Computed values

* Zr3C (R-3m), dilute Tb solute: r²SCAN terbium heat of solution 0.22 eV, Tb solution enthalpy at saturation 0.22 eV, volume change per Tb solute atom 5.2 Å^3